With a mean-field microkinetic model on RPBE//rev-vdW-DF2 (worse than guessing on published processes), we obtain for thermal ALD of Rh on Rh(111) from RhCl3, then Si2H6 (doses: 10 Pa for 2 s then 100 Pa for 10 s, with 5 s purges) (remark: this model missed its lab check; some by-products' volatility is assumed; self-limited growth, with solid Rh2Si favoured) a net growth per cycle (GPC) of Rh at 100 °C of 11 atoms/nm².